Task: estimate the HSE06-D3(BJ)//r2SCAN+rVV10 result for the reaction O-AlMe2* + O3 → O-AlMe(OOOMe)* (oxidant's insertion; following O-H* + AlMe3 → O-AlMe2* + CH4; the grafted Al is bonded to one O and one OH of the surface) on α-cristobalite SiO2(101) with 4.9 single silanols per nm² (1.63 nm² cell) (remark: not checked against measurements; the surface has already gained unpaired spins).
Answer: adsorption energy before reaction (negative if bound) -0.62 eV

Task: estimate the HSE06-D3(BJ)//r2SCAN+rVV10 result for the reaction SiF4(g) → SiF3* + F* (dissociative adsorption) at two bonded surface atoms (bare Ge and bare Ge) on otherwise H-terminated Ge(110) (1.36 nm² cell) (remark: not checked against measurements).
Answer: adsorption energy before reaction (negative if bound) -0.28 eV and reaction energy (from the separated reactants to the product) -0.63 eV

Q: What does HSE06-D3(BJ)//r2SCAN+rVV10 give for the etch step (*Si)2(*SiH)Si• + BCl3(g) → (*Si)2(*SiH)SiCl + BCl2(g) (the dangling bond taking Cl from BCl3) on hydrogen-passivated Si(100)-2×1 surface with one hydrogen atom on each dimer atom (1.18 nm² cell) (remark: not checked against measurements)?
A: The adsorption energy before reaction (negative if bound) is -0.59 eV, the reaction energy (from the separated reactants to the separated products) is 0.85 eV, the reaction energy (from the separated reactants to the adsorbed products, before desorption) is 0.57 eV and the desorption energy of the gaseous product is 0.27 eV.